Simulation summary

Calculations on AuV₂ (#12) (uniaxial strain ∥ [001]: -0.8%) with r²SCAN (remark: without LO-TO splitting) yield a highest Γ-point phonon frequency of 307 cm^-1. With HSEsol, we obtain for NiAlGe (F-43m) (+1.6% uniaxial strain along [110]) (remark: without LO-TO splitting) a highest Γ-point phonon frequency of 303 cm^-1.